{"formula": "In-Ga-Zn oxide (amorphous, 5:1:6 metal atomic ratio)", "case": "O atom (bonded to 1 In, 1 Ga and 2 Zn; 3.72 Å from the defect) at an O vacancy with one H 2.7 Å away (charge -1; as H on metal; the missing O was bonded to 2 In and 2 Zn; the metals nearest to the vacant site are In at 1.7 Å, Zn at 1.9 Å, In at 2.0 Å, Zn at 2.7 Å and Ga at 3.6 Å)", "xc": "HSE06 on r2SCAN geometries", "remark": "such values missed their lab check; a learned potential made the glass; it may ionize in a larger cell; metals trap two of the electrons, and in HSE06 such forms are almost never as stable as charge +1", "quadrupole coupling C_Q of ¹⁷O [MHz]": -3.30}
{"formula": "MgZnSe2", "sg": "P-4m2", "case": "Ge on Zn's site, an ordered alloy", "xc": "HSE06", "remark": "a charge may not be stable", "zero phonon line (hole capture at charge 0) [eV]": 1.48, "relaxation energy (hole capture at charge 0) [eV]": 0.50, "mean phonon energy (hole capture at charge 0) [meV]": 23, "lower bound on the Huang Rhys factor (hole capture at charge 0)": 21.6, "classical barrier to nonradiative capture (hole capture at charge 0) [eV]": 0.48, "emission peak if radiative (hole capture at charge 0) [eV]": 0.98}
{"formula": "amorphous In-Ga oxide (In:Ga = 2:1)", "case": "In atom (bonded to 5 O; 3.84 Å from the defect) at an O vacancy (charge 0; the missing O was bonded to 2 In and 2 Ga; nearest metals Ga at 1.6 Å, In at 2.1 Å, Ga at 2.2 Å, In at 2.4 Å and Ga at 3.4 Å)", "xc": "LAK on r2SCAN geometries", "remark": "such values missed their lab check, which had only other elements; a learned potential made the glass; the structure isn't a minimum in HSE06", "quadrupole coupling C_Q of ¹¹⁵In [MHz]": 139}
{"formula": "argutite (GeO2)", "case": "point defect Ag_Ge", "xc": "r2SCAN", "remark": "this charge state isn't settled", "distance from the Ag atom to its nearest neighbour, O (charge -2) [Å]": 2.06, "displacement of the Ag atom from the lattice site (charge -2) [Å]": 0.00}
{"formula": "surface reaction CCH2CCHCHCC_ads → CCHCHCC_ads + CH2C_ads over Ir(100)", "xc": "optB88-vdW//rev-vdW-DF2", "remark": "not checked against measurements", "reaction energy (each species adsorbed separately) [eV]": 0.33}
{"formula": "Al2Au", "sg": "Fm-3m, cubic", "case": "interstitial Br (Br_i) diffusion, HBr and H2 partial pressures of 1 bar each, dilute-solution approximation, compound formation neglected", "xc": "RPBE + harmonic transition-state theory on rescaled r2SCAN geometries and vibrations", "remark": "not checked against measurements; the lowest interstitial has a host atom off its site, which may take a high barrier to reach; in the undisturbed crystal it would dissolve less, bind to vacancies much more strongly and perhaps move faster; the barrier differs much at the rougher settings that chose the path; reaching this path from the most stable site may cost more", "log10 of the permeability in atoms/(m s) (100 °C)": -39.4, "log10 of the permeability in atoms/(m s) (400 °C)": -14.1, "log10 of the permeability in atoms/(m s) (800 °C)": -2.4}
{"formula": "amorphous In-Zn-O with In:Zn = 1:2", "case": "O atom (bonded to 2 In and 2 Zn; 3.29 Å from the defect) at interstitial H (charge +1; as a hydroxyl; nearest metals Zn at 2.4 Å, Zn at 2.5 Å, In at 2.7 Å, In at 2.7 Å and Zn at 3.0 Å)", "xc": "r2SCAN", "remark": "such values missed their lab check; a learned potential made the glass", "quadrupole coupling C_Q of ¹⁷O [MHz]": -1.79, "field-gradient asymmetry η": 0.39}
{"formula": "bare (111) face of Cu2O", "case": "C atom (in C2F3O2; bonded to 2 O and C) of reacted CF3COOH (split into C2F3O2 (on Cu) and H (on O)), coverage = 0.81/nm2", "xc": "r2SCAN on r2SCAN+rVV10 geometries", "remark": "another termination may be more stable; the surface is metastable, as it has a lower form; includes a rearrangement of the slab; other products may be lower; less sure, as electrons probably drifted into a level that the hole pulls down", "Bader charge of C (with the core hole, counting its charge) [e]": 0.55, "adsorbate's gain of Bader electrons with the core hole (which overstates the charge transfer)": 0.52}